First-principles data

PBEsol predicts that Co3Au3Sn2 [Pm] (+2% uniaxial strain along [010]) has a d_max from Co to its first coordination shell of 3.369 Å and a ⟨ε⊥⟩ of -0.935 %. HSE06 predicts that Ag2Al2STe3 [P1, #1] has a lattice parameter a of 6.173 Å, a cell parameter along the b axis of 6.291 Å, a lattice constant c of 7.215 Å, a ρ_calc of 5.041 g cm⁻³ and a mean nearest-neighbour distance of 2.491 Å. GW (G0W0 from r2SCAN) gives Mg4S2I3Br [Cm, #8] a computed electronic band gap of 4.31 eV. GLLB-SC predicts that CaSn2Te3 [P-3m1] (-2% biaxial strain in the (0001) plane) has a me* of 0.19 m_e. r2SCAN gives intermetallic Cd4MnPd5 [P4/mmm, #123] (remark: not the ground state) an electronic density of states near the Fermi level (within about 0.2 eV) of 0.282 states/eV per atom, a spin polarisation in the vicinity of the Fermi level of -6.83 % and a max. atomic spin moment ms of 4.227 μ_B. PET-OMat-S+D3(BJ) (machine-learned potential) predicts that Ga6TeSe2S3 [P3m1] has an elastic constant C44 of 9.26 GPa and a νH of 0.249. PBEsol gives α-tellurium dioxide [P41212, #92] (+3% biaxial strain parallel to (001), zero out-of-plane strain) a me* of 0.81 m_e. Experimentally, unstrained CrB2 (AlB2 type, P6/mmm) has a = 2.97, c = 3.074 Å. Experimentally, unstrained CrB2 (P6/mmm) has a density of 5.22 g/cm³ (pycnometry). PBEsol gives AlB2-type chromium diboride [P6/mmm, #191] (uniaxial [0001] strain of +0.5%) a lattice parameter a of 2.985 Å, a lattice constant c of 2.899 Å, a ρ_calc of 5.465 g cm⁻³, a mean nearest-neighbour distance of 1.899 Å, a minimum distance from B to its nearest neighbors of 1.723 Å and a d_max from B to its first coordination shell of 1.723 Å.